Computed values

With r2SCAN, we obtain for AcC2 in I4/mmm a ΔEf of -0.26 eV/atom.